DFT results

PBEsol gives KAu2PSe4 (space group I222) a formation enthalpy of -0.31 eV per atom.